Calculated properties

vdW-DF2 predicts that N-site C (CN) (site 3 of 4) in Sc7AlN8 (space group P2/m) (1 of 16 replaced) has a calculated gap between filled and empty levels of 0.000 eV. r²SCAN predicts that a (10-10) slab of Zr2Ge (space group P-62m) (6.4 Å thick film) has a surface energy of 2.03 J/m². r2SCAN+SOC predicts that Pd-site Be (BePd) in delta-Pd2Al3 (1 of 18 replaced) (remark: doubtful: it includes the strain energy of another functional's geometry) has a substitution energy of 2.13 eV. TASK predicts that Sb-site Sn (SnSb) in Al5As3Sb2 (space group Cm) (1 of 6 replaced) (remark: doubtful: the moment doesn't fit the electron count, so bands are partly filled on this k-mesh) has a net spin moment of the cell of 0.645 μB and a largest spin moment on one atom of 0.155 μB. rSCAN gives RhGa4 (space group P-421c) (remark: doubtful: it includes the strain energy of another functional's geometry) a formation energy of -0.32 eV per atom. r²SCAN predicts that Ag3As2O8 (space group P-1) has a density of states within about 0.4 eV of the Fermi level of 0.315 states/eV per atom. TPSS gives a (11-20) slab of AlBNP (space group P3m1) (4.7 Å thick film) an ionization energy of 5.40 eV. HSE06+D3(BJ) gives Te-site As (AsTe) (site 1 of 2) in Al2Te2BrI (space group Cm) (1 of 12 replaced) (remark: doubtful: it includes the strain energy of another functional's geometry) a substitution energy of 1.92 eV. PBEsol gives Co3GaN (space group R-3m) a density of states within about 0.4 eV of the Fermi level of 0.770 states/eV per atom, a spin polarisation near the Fermi level of -25.48 % and a largest spin moment on one atom of 0.786 μB. r²SCAN predicts that RbInBr2 (space group C2/c) has a formation energy of -1.46 eV per atom. HSE06 gives a (001) slab of strontium metavanadate (space group C2/c) (8.4 Å thick film) (remark: doubtful: it includes the strain energy of another functional's geometry) a surface energy of 0.42 J/m². r2SCAN+rVV10 predicts that Cu-site Ni (NiCu) (4-fold site) in Sr3Cu9Al2 (space group C2/m) (1 of 18 replaced) has a density of states within about 0.4 eV of the Fermi level of 0.418 states/eV per atom.